DFT results

orthorhombic ordered LaSe1.5S0.5 in Imm2, orthorhombic by DFT (LDA) (remark: doubtful: it includes the strain energy of another functional's geometry) → mixing energy relative to LaSe2 and LaS2 in the Immm structure 28.36 meV/atom